[rev-vdW-DF2] the sublimation NbOCl3(s) → NbOCl3(g), chain structure, space group P-421m, 4 formula units per primitive cell (remark: this method missed its lab check on differences between like compounds): ΔZPE of sublimation = -2.9 kJ mol⁻¹
[rev-vdW-DF2] direct conversion of solid ZnCl2 into ZnCl2 vapor, framework structure, space group Pna21, 4 formula units per primitive cell (remark: this method missed its lab check on differences between like compounds): ΔZPE of sublimation = -2.4 kJ mol⁻¹
[rev-vdW-DF2] solid Al(thf)Br3, molecular crystal, space group P21, an ordered model of a disordered crystal (remark: this method missed its lab check on differences between like compounds): ΔZPE of sublimation = -0.7 kJ mol⁻¹
[rev-vdW-DF2] direct conversion of solid Co2(CO)8 into Co2(CO)8 vapor, molecular crystal, space group P21/m, 4 formula units per primitive cell (remark: this method missed its lab check on differences between like compounds): ΔZPE of sublimation = -4.0 kJ mol⁻¹
[rev-vdW-DF2] Hf(BH4)4 in solid form, molecular crystal, space group P-43m, 1 formula unit per primitive cell, hypothetical packing copied from the Zr analogue (remark: this method missed its lab check on differences between like compounds; the crystal has an imaginary mode): ΔZPE of sublimation = -1.0 kJ mol⁻¹
[rev-vdW-DF2] sublimation Zr2(acac)2(OiPr)6(s) → Zr2(acac)2(OiPr)6(g), molecular crystal, space group P-1, 1 formula unit per primitive cell (remark: this method missed its lab check on differences between like compounds; the volume may be wrong, to judge by measurements): ΔZPE of sublimation = -4.2 kJ mol⁻¹
[rev-vdW-DF2] solid Nb(C2H6Se)Cl5 (C2H6Se has SMILES C[Se]C), molecular crystal, space group Cmc21, 2 formula units per primitive cell (remark: this method missed its lab check on differences between like compounds): ΔZPE of sublimation = -1.8 kJ mol⁻¹
[rev-vdW-DF2] sublimation Ga2(NEt2)2(tBu)2Cl2(s) → Ga2(NEt2)2(tBu)2Cl2(g), molecular crystal, space group P-1, 1 formula unit per primitive cell (remark: this method missed its lab check on differences between like compounds): ΔZPE of sublimation = -1.7 kJ mol⁻¹
[rev-vdW-DF2] HgI2 in solid form, molecular crystal, space group Cmc21, 2 formula units per primitive cell (remark: this method missed its lab check on differences between like compounds): ΔZPE of sublimation = -0.7 kJ mol⁻¹